Simulation summary

crystal  space group  functional  result
Y4CoCu3  Pmm2, orthorhombic  r²SCAN  shear modulus G 22.1 GPa; Young's modulus E 59.9 GPa; ν 0.36; density 5.92 g/cm³; B 68.4 GPa; universal anisotropy index A^U 0.43
MoCoNi2  Cmcm, orthorhombic  r²SCAN  zz component of the Mo electric-field-gradient tensor in its principal axis system -2.79 ×10²¹ V/m²; asymmetry parameter of the electric field gradient at Mo 0.05; Mo quadrupolar coupling constant C_Q (absolute value) 1.48 MHz; highest pure quadrupole resonance frequency of molybdenum 0.445 MHz; zz component of the Co electric-field-gradient tensor in its principal axis system 1.79 ×10²¹ V/m²; asymmetry parameter of the electric field gradient at Co 0.22
AgBi2NpO8  P-1, triclinic  r²SCAN  volume per atom 14.9 A^3/atom
ErTmAg2Te4  Cmm2, orthorhombic  r²SCAN+rVV10  electron density-of-states effective mass 0.83 m_0; N_c at room temperature 1.9e+19 cm^-3; E_CB2 − E_CB1 0.05 eV; m_h* 0.42 m_0; DOS effective mass m*_DOS (holes) 0.41 m_0; N_v at room temperature 6.7e+18 cm^-3
Ra2MnBr6  P21/c, monoclinic  r²SCAN+U+rVV10  absolute value of the spin moment μ_S at the Mn site (SOC included) 4.54 μB
SrMoF5  C2/c, monoclinic  r²SCAN+U  electron effective mass 1.40 m_0
C15H17BrN2O4  P21, monoclinic  r²SCAN+rVV10  electron density-of-states effective mass 9.3 m_0; N_c at room temperature 7.1e+20 cm^-3; E_CB2 − E_CB1 0.00 eV; m_h* 12 m_0; DOS effective mass m*_DOS (holes) 7.6 m_0; N_v at room temperature 5.2e+20 cm^-3
Sc2CoPdC  P4/mmm  r²SCAN  λ at the reflectance dip 390 nm; dip reflectance 35 %
C18H54B2P2Si4  P-1, triclinic  r²SCAN+rVV10  bulk modulus B 9 GPa
RbLiMgO2  C2/m, monoclinic  r²SCAN  non-SOC r2SCAN band gap 4.10 eV
Sc4MgRh2Ga  R-3m, rhombohedral  r²SCAN  interband ε_2 at 0.5 eV 74; interband ε_2 at 0.75 eV 51; interband ε_2 at 1 eV 33; interband ε_2 at 1.25 eV 21; interband ε_2 at 1.5 eV 12; interband ε_2 at 2 eV 8.4
Rb(HF)(H2PO4)  Pna21, orthorhombic  HSE06  calculated electronic band gap 7.61 eV